Computed values

Formula, Space group, Case, Functional, Remark, Result
K8Au4P2BiSb, Imm2, -, MACE-MPA-0 (machine-learned potential), -, bulk modulus 21 GPa
EuHBr, P4/nmm, -, HISS, -, calculated band gap 2.84 eV
K2Pb2O3, I213, "V_K^{×} defect, 28-atom supercell", HSE06, -, calculated widest gap near the Fermi level 2.301 eV; calculated gap between filled and empty levels 0.000 eV
Rh4NiSi2, R-3m, "(10-11) surface plane, 10.3 Å thick", vdW-DF-C09, doubtful: it includes the strain energy of another functional's geometry, surface energy 2.68 J/m²
SrCo2GeN, Cmcm, -, r2SCAN+rVV10, -, calculated band gap 0.00 eV
YZrCu4Si4, P4/mmm, -, PBEsol, -, elastic constant C33 240.3 GPa; elastic constant C44 95.32 GPa; Poisson's ratio (Hill average) 0.263
Ni2B, I4/mcm, "In_B defect, substituted fraction x = 1/8", LDA, doubtful: it includes the strain energy of another functional's geometry, substitution energy 4.12 eV
Pd8Sn3, C2/m, -, r2SCAN, -, lattice constant a 8.613 Å; lattice constant b 4.042 Å; lattice constant c 10.76 Å; density 11.22 g/cm³; mean distance to the nearest neighbour 2.746 Å; β of the conventional cell 107.5 °
A15 Nb3Si, -, "Pd_Si defect, substituted fraction x = 1/8", HSE06, -, substitution energy 0.87 eV
Sr2Pt3AuSi4, P-4m2, "Li_Au defect, substituted fraction x = 1/4", r2SCAN, -, density of states within about 0.4 eV of the Fermi level 0.404 states/eV per atom
NbTi5C6, P2/m, -, HISS, -, density of states within about 0.4 eV of the Fermi level 0.132 states/eV per atom
Rb2SeBr4, I4/mmm, "Te_Br defect, substituted fraction x = 1/16", HSE06, -, substitution energy 1.60 eV
TiSiO4, P-421m, "(001) surface plane, 5.7 Å thick", HSE06, -, calculated smallest direct gap 4.378 eV
La2ScTaO7, Imma, "Cd_Sc defect, substituted fraction x = 1/4", HSE06, doubtful: it includes the strain energy of another functional's geometry, substitution energy 8.81 eV
Co3Pt4Ni, I4/mmm, "(100) surface, 3.8 Å film", HSE06, -, calculated band gap 0.00 eV
MgNi2AsO6, R3, "V_Ni^{×} defect (site 2 of 2), 40-atom supercell", HSE06, -, density of states within about 0.4 eV of the Fermi level 0.000 states/eV per atom; net spin moment of the cell 8 μB; largest spin moment on one atom 1.700 μB
RhBiS2, R-3m, -, r2SCAN, -, density of states within about 0.4 eV of the Fermi level 0.192 states/eV per atom
RbLiCl2, Cmcm, "(100) surface plane, 4.1 Å thick", LDA, -, ionization potential 6.58 eV
V2CoPd, P4/mmm, "(110) surface, 3.7 Å film", r2SCAN, -, density of states within about 0.2 eV of the Fermi level 1.404 states/eV per atom
Ca3Ni2Ga3, C2/m, "(010) surface plane, 4.1 Å thick", HSEsol, doubtful, density of states within about 0.2 eV of the Fermi level 0.541 states/eV per atom
Au2AgZn, P4/mmm, "(110) surface plane, 8.5 Å thick", PBEsol, -, density of states within about 0.2 eV of the Fermi level 0.300 states/eV per atom
Pt11Al5, P2/m, "neutral Pt vacancy (site 1 of 7), 32-atom cell, Pt-rich", r2SCAN+SOC, doubtful: it includes the strain energy of another functional's geometry, formation energy 1.72 eV
Ti12NiAl3, P4/mmm, "V_Ti^{×} defect (site 4 of 5), 32-atom host supercell, chemical potentials taken from the elemental phases", PBEsol, -, formation energy 1.72 eV
Cu2GeTe3, Cm, -, vdW-DF3-opt1, -, density of states within about 0.4 eV of the Fermi level 0.250 states/eV per atom